First-principles data

individual Ta adatom on Pt(111) at +3% (tensile) in-plane biaxial strain by PBEsol -> minimum adatom–Pt distance at the TS of the lowest-barrier hop 2.33 Å, height above the topmost atom of the clean surface at the saddle point of the lowest-barrier hop 1.53 Å, Bader partial charge at the lowest-barrier hop's transition state 1.36 e, unsigned Hirshfeld spin moment of the adatom in the transition state for the easiest hop 0.00 μB